Within HSE06, titanium-site gallium in ordered PbZr0.5Ti0.5O3 (R3m, No. 160) (1 of 4 replaced) is found to have a calculated largest gap near EF of 3.868 eV and a calculated HOMO-LUMO gap of 0.000 eV.
Selenium-site tellurium (site 1 of 2) in ordered PbS0.625Se0.375 (P2/m, No. 10) (1 of 6 replaced) was studied in HSE12, where its calculated largest gap near EF equals 0.946 eV and its calculated HOMO-LUMO gap equals 0.946 eV.
Within r²SCAN, sodium-site barium in BiNaF6 (R-3, No. 148) (1 of 4 replaced) (remark: doubtful: the moment doesn't fit the electron count, so bands are partly filled on this k-mesh) is found to have a calculated largest gap near EF of 5.082 eV and a calculated HOMO-LUMO gap of 0.000 eV.
Within HISS+SOC, Hg3Cd3S2Te4 (Pm, No. 6) is found to have a calculated largest gap near EF of 0.315 eV and a calculated HOMO-LUMO gap of 0.315 eV.
Lead-site gold in InPbCsCl6 (P312, No. 149) (1 of 6 replaced) was studied in HSE06 (remark: doubtful), where its calculated largest gap near EF equals 1.880 eV.
Within HSE06+D3(BJ), BiSb5Se6Te3 (P1, No. 1) is found to have a calculated largest gap near EF of 0.799 eV and a calculated HOMO-LUMO gap of 0.799 eV.
Within HSE06+D3(BJ), Sn3TiS6Se2 (P3m1, No. 156) is found to have a calculated largest gap near EF of 1.029 eV and a calculated HOMO-LUMO gap of 1.029 eV.
monoclinic CoBa2Si2O7 was studied in r²SCAN, where its calculated largest gap near EF equals 2.079 eV and its calculated HOMO-LUMO gap equals 2.079 eV.
Sn substituting for Ga (site 2 of 5) in In2Ga5P4As3 (Cm) (1 in 10) was studied in HSE06, where its calculated largest gap near EF equals 1.226 eV and its calculated HOMO-LUMO gap equals 0.000 eV.
chalcopyrite AlLiTe2 was studied in r²SCAN-L, where its calculated largest gap near EF equals 2.690 eV and its calculated HOMO-LUMO gap equals 2.690 eV.
Within EV93, magnesium-site antimony (5-fold site) in Mg3BN3 (P4/mmm, No. 123) (1 of 24 replaced) (remark: doubtful) is found to have a calculated largest gap near EF of 0.828 eV.
Within DD-RSH-CAM, NaH4AsO5 (P2_1/m, No. 11) is found to have a calculated largest gap near EF of 9.379 eV and a calculated HOMO-LUMO gap of 9.379 eV.
Within PBE0-1/3, Zn3S2Te (R3m, No. 160) is found to have a calculated largest gap near EF of 2.572 eV and a calculated HOMO-LUMO gap of 2.572 eV.
Within HSE06, H substituting for O (site 1 of 3) in LaB3O6 (C2/c) (1 in 36) is found to have a calculated largest gap near EF of 3.284 eV, a calculated HOMO-LUMO gap of 2.605 eV, a net spin magnetic moment per cell of 1 μB and a largest single-site spin moment (m_max) of 0.136 μB.
Within HISS, a neutral Cu interstitial in Mg2Zn3S4Te (Cm) (30-atom cell) is found to have a calculated largest gap near EF of 0.579 eV, a net spin magnetic moment per cell of 1 μB and a largest single-site spin moment (m_max) of 0.066 μB.
Within HSE06, a neutral lead-on-thallium antisite defect in HfPbTl2S4 (C2/c, No. 15) (supercell of 32 atoms) is found to have a calculated largest gap near EF of 1.171 eV and a calculated HOMO-LUMO gap of 0.000 eV.